Computed values

| compound | system | method | remark | ΔEB(O 1s, initial state) with respect to the pristine-film O average [eV] | initial-state ΔBE(O 1s) vs. the same atom without the defect [eV] |
|---|---|---|---|---|---|
| low-density a-InGaZnO4 model with ρ = 4.75 g·cm⁻³ | O atom (bonded to 2 Ga and 1 Zn; 3.90 Å from the defect) at interstitial H (charge -1; as H on metal; nearest metals Zn at 1.6 Å, In at 2.1 Å, Zn at 2.1 Å, Ga at 3.0 Å and In at 3.2 Å) | r2SCAN | not checked against measurements; a learned potential made the glass; usually not the lowest form at this charge; without the cell's charged background, about 0.2 eV higher per unit of positive charge; with the core hole its sign may differ | 0.30 | 0.00 |